monoclinic PdNiPt6Si8 (space group Pm) / r2SCAN meta-GGA (remark: doubtful: it includes the strain energy of another functional's geometry) / energy relative to the composition-weighted average of Pt3NiSi4 and Pt3PdSi4 in their Pmc21 forms 1.691 meV/atom